{"compound": "Ag(111) [Fm-3m] on an Ag2ZnSnS4(001) [I-42m] substrate", "method": "r²SCAN+rVV10", "minimum atom–atom distance between film and substrate [Å]": 2.71, "interfacial dipole energy [eV]": 0.0652}